Calculated properties

crystal, space group, system, theory, remark, result
aluminum niobate (AlNbO4), "Cmmm, no. 65", "biaxially strained by +2% in the (100) plane, cell otherwise fixed", MACE-MPA-0+D3(BJ) (machine-learned potential), -, strain energy E_s 13.80 meV atom⁻¹; average of the two in-plane principal stresses (tension taken as positive) 10.02 GPa
TaLaCa2O6, "R-3, no. 148", -0.8% isotropic strain within the (0001) plane, DFT (r2SCAN), -, lattice constant a 5.879 Å; lattice parameter c 14.35 Å; crystal density 5.755 g/cm³; average nearest-neighbor distance 2.097 Å; shortest bond length from Ca to its first coordination sphere 2.294 Å; longest Ca–X distance (X = first-shell neighbor) 2.531 Å
Ti6N, "P-31m, no. 162", +1% isotropic strain within the (0001) plane, DFT-PBEsol, without LO-TO splitting, highest Γ-point phonon frequency 571 cm-1
spinel copper(II) gallate, -, -, r2SCAN+D3(BJ), -, mean density of states in a window of roughly ±0.4 eV centred on E_F 0.421 states/eV per atom; spin polarization near the Fermi level -97.37 %; largest local spin magnetic moment μ_spin 0.661 Bohr magnetons
SnMgTe2, "R-3m, no. 166", under an applied pressure of 2 GPa, OFR2, -, mean density of states in a window of roughly ±0.2 eV centred on E_F 0.024 states/eV per atom
In2CdSiO6, "R3, no. 146", +2.25% isotropic strain within the (0001) plane, DFT (r2SCAN), without LO-TO splitting, highest Γ-point phonon frequency 673 cm-1
SnAg2MgSe4, "I-42m, no. 121", -, DFT (r2SCAN), -, hole effective mass m_h* harmonically averaged over directions 0.240 m0
TaKAs2, "I-42d, no. 122", -0.8% isotropic strain within the (001) plane, DD-r2SCANH, -, calculated VBM–CBM gap 1.0 eV